Calculated properties

We ran r2SCAN meta-GGA on Y3Mg3Pd2Zn in P-62m and found that its single-crystal elastic constant C11 is 91.2 GPa, its single-crystal elastic constant C12 is 46.9 GPa, its single-crystal elastic constant C13 is 66.0 GPa, its single-crystal elastic constant C33 is 83.7 GPa and its single-crystal elastic constant C44 is 38.3 GPa.
When MnCs4As2S8 in P-1, no. 2 is calculated with r2SCAN+rVV10, the single-crystal elastic constant C24 is -0.7 GPa, the single-crystal elastic constant C25 is 2.3 GPa, the single-crystal elastic constant C26 is -2.3 GPa, the single-crystal elastic constant C34 is 0.4 GPa, the single-crystal elastic constant C35 is 3.8 GPa and the single-crystal elastic constant C36 is -0.8 GPa.
We ran r2SCAN meta-GGA on the silver rhodium fluoride AgRhF6 in P21/c, no. 14 and found that its single-crystal elastic constant C46 is -4.2 GPa.
When C12H9ClN2O4 in P-1 is calculated with r2SCAN+rVV10, the single-crystal elastic constant C44 is 9.8 GPa, the single-crystal elastic constant C55 is 8.7 GPa, the single-crystal elastic constant C66 is 10.2 GPa, the single-crystal elastic constant C14 is -1.8 GPa, the single-crystal elastic constant C15 is 7.3 GPa and the single-crystal elastic constant C16 is -10.1 GPa.